Simulation summary

CH3CH2OH(ads) on CH2CHCH2-precovered Ir(111) with a CH2CHCH2 areal density of 2.9 × 10^14 cm⁻², 1.03 nm² surface supercell by rev-vdW-DF2 (remark: this method missed its lab check on clean surfaces) -> binding energy to the surface (negative if bound) -0.57 eV
SiI4/CoSi2(110) with mixed Co/Si termination by RPBE//rev-vdW-DF2 (remark: the same calculation in rev-vdW-DF2 missed its lab check) -> binding energy to the surface (negative if bound) 0.11 eV, formation energy (gas-phase references: HI, SiH4, H2) -2.21 eV
Al(CH3CH(CH2)CH3)2(Me-amd) adsorbed on Al/Cu-terminated θ-CuAl2(101), Me-amd: N,N'-dimethylacetamidinate by r²SCAN+rVV10//rev-vdW-DF2 (remark: the same calculation in rev-vdW-DF2 missed its lab check) -> binding energy to the surface (negative if bound) -1.79 eV, formation energy referenced to solid Al and gas-phase CH4, NH3 and H2 7.86 eV
Mo(CO)6 on clean AlN(10-10), undissociated, 1.08 molecules/nm² by rev-vdW-DF2//r²SCAN+rVV10 (remark: not checked against measurements; a bond of the surface opens) -> ΔE_ads (negative means binding) -3.44 eV
Ni(PF3)4 adsorbed on the I-precovered (3.9 nm⁻²), Ni/Si-terminated NiSi(111) surface, 1.54 nm² surface supercell by rev-vdW-DF2 (remark: this method missed its lab check on clean surfaces) -> binding energy to the surface (negative if bound) -0.54 eV, change in adsorption energy relative to the clean surface (positive = weaker binding) -0.01 eV
ZrCl4 adsorbed on zinc-blende ZnS(110) bearing a 1:1 H2S:top-Zn layer in which one third of the H2S is dissociated into SH and H, undissociated, 0.82 molecules/nm² by ωB97M-V//r²SCAN+rVV10 (remark: not checked against measurements; at best metastable, as a reacted form is lower in r2SCAN+rVV10) -> ΔE_ads (negative means binding) -1.09 eV
HNMe2 adsorbed on fluorinated wurtzite ZnO(0001), with 5.6 bridging F per nm², undissociated, 0.92 molecules/nm² by rev-vdW-DF2//r²SCAN+rVV10 (remark: not checked against measurements; the slab has an unscreened polarization field; a bond of the surface opens) -> ΔE_ads (negative means binding) -1.55 eV
HNMe2 adsorbed on bare 4H-SiC(11-20), coverage 0.93 per nm², intact by r²SCAN+rVV10 (remark: this method missed its lab check) -> ΔE_ads (negative means binding) -2.37 eV
C6H5NH2 adsorbed on clean InAs(110), undissociated, 0.64 molecules/nm² by r²SCAN+rVV10 (remark: this method missed its lab check) -> ΔE_ads (negative means binding) -1.23 eV
RhCl(CO)2 on the Si-terminated RhSi(011) surface (MnP type, axes b < a < c) with a precoverage of 7.6 Cl per nm², 1.58 nm² surface supercell by rev-vdW-DF2 (remark: this method missed its lab check on clean surfaces; the layer rearranges into a higher form than its reference, and a lower one may exist; an adsorbed state may be short-lived) -> binding energy to the surface (negative if bound) -2.09 eV
MoO2Cl2 on GaN(10-10) with every top Ga capped by one OH and every top N capped by one H, undissociated, 1.01 molecules/nm² by ωB97M-V//r²SCAN+rVV10 (remark: not checked against measurements) -> ΔE_ads (negative means binding) -1.81 eV
AlH(CH3)2 on Al/Ni-terminated NiAl(110) with 3.2 preadsorbed PF3 per nm², 0.94 nm² surface supercell by optB88-vdW//rev-vdW-DF2 (remark: the same calculation in rev-vdW-DF2 missed its lab check on clean surfaces) -> binding energy to the surface (negative if bound) -1.62 eV, change in adsorption energy relative to the clean surface (positive = weaker binding) 0.10 eV
AlMe2(OiPr) adsorbed on a free monolayer of WS2, undissociated, 0.72 molecules/nm² by RPBE-D3//r²SCAN+rVV10 (remark: not checked against measurements; counts from the monomer, though the vapour can be largely dimers) -> ΔE_ads (negative means binding) -0.74 eV
CH3CH(CH3)OH(ads) on CO-precovered Mo(110) with a CO areal density of 10.7 × 10^14 cm⁻², 1.12 nm² surface supercell by r²SCAN+rVV10//rev-vdW-DF2 (remark: the same calculation in rev-vdW-DF2 missed its lab check on clean surfaces) -> binding energy to the surface (negative if bound) -0.26 eV
Ru(dmpd)2 adsorbed on Ru(0001) precovered with 10.1 H per nm², 1.59 nm² cell, dmpd: 2,4-dimethylpentadienyl by RPBE//rev-vdW-DF2 (remark: the same calculation in rev-vdW-DF2 missed its lab check on clean surfaces; the search may have missed a lower arrangement of the layer) -> binding energy to the surface (negative if bound) 1.24 eV, change in adsorption energy relative to the clean surface (positive = weaker binding) 0.28 eV
Al(CH3)2Cl on CH3-covered, Al-terminated RuAl(100) (CH3 coverage 6.5 nm⁻²), 1.07 nm² surface supercell by optB88-vdW//rev-vdW-DF2 (remark: the same calculation in rev-vdW-DF2 missed its lab check on clean surfaces; an adsorbed state may be short-lived) -> binding energy to the surface (negative if bound) -0.62 eV
WOF4 adsorbed on Si-terminated tetragonal WSi2(112) precovered with 14.5 F per nm², 1.24 nm² cell by r²SCAN+rVV10//rev-vdW-DF2 (remark: the same calculation in rev-vdW-DF2 missed its lab check on clean surfaces; the surface itself rearranges; the layer has a lower arrangement that the search missed; may include a further rebuilding of the surface) -> binding energy to the surface (negative if bound) -0.74 eV
InCl3/m-ZrO2(-111) (clean surface), undissociated, 0.75 molecules/nm² by rev-vdW-DF2//r²SCAN+rVV10 (remark: not checked against measurements; counts from the monomer, though the vapour can be largely dimers) -> ΔE_ads (negative means binding) -2.49 eV
cyclo[CH2CH2CH2CH2CH2] adsorbed on Si-terminated Mo5Si3(110) by rev-vdW-DF2 (remark: this method missed its lab check) -> binding energy to the surface (negative if bound) -0.45 eV, energy of formation from CH4(g) and H2(g) 3.00 eV
H2 adsorbed on the Si-terminated NiSi2(111) surface pre-covered by 13.0 Ni nm⁻², 1.15 nm² surface supercell by RPBE//rev-vdW-DF2 (remark: the same calculation in rev-vdW-DF2 missed its lab check on clean surfaces) -> binding energy to the surface (negative if bound) -0.30 eV
Rh(hfac)(CO)2 adsorbed on Rh(111) precovered with 2.5 CH3 per nm², 1.57 nm² cell, hfac: hexafluoroacetylacetonate by r²SCAN+rVV10//rev-vdW-DF2 (remark: the same calculation in rev-vdW-DF2 missed its lab check on clean surfaces; the search may have missed a lower arrangement of the layer; the slab's lower magnetic state isn't used) -> binding energy to the surface (negative if bound) -4.26 eV, change in adsorption energy relative to the clean surface (positive = weaker binding) -0.01 eV
adsorbed TiF4 on the silicon-terminated (111) surface of C54-phase TiSi2 already bearing 5.9 iodine adatoms per square nanometer, 1.36 nm² surface supercell by r²SCAN+rVV10//rev-vdW-DF2 (remark: the same calculation in rev-vdW-DF2 missed its lab check on clean surfaces; the layer has a lower arrangement that the search missed) -> binding energy to the surface (negative if bound) -0.30 eV, change in adsorption energy relative to the clean surface (positive = weaker binding) -0.02 eV
BF3 + bare rutile SnO2(110) system, undissociated, 0.78 molecules/nm² by rev-vdW-DF2//r²SCAN+rVV10 (remark: not checked against measurements; depends on the slab's thickness; at best metastable, as a reacted form is lower in r2SCAN+rVV10) -> ΔE_ads (negative means binding) -0.63 eV
Pt(111)-adsorbed Si(CH3)3(OC(CH3)(CHC(CH3)(O))) by r²SCAN+rVV10//rev-vdW-DF2 (remark: the same calculation in rev-vdW-DF2 missed its lab check) -> binding energy to the surface (negative if bound) -2.32 eV, formation energy (gas-phase reference states: CH4, H2O, SiH4, H2) 4.13 eV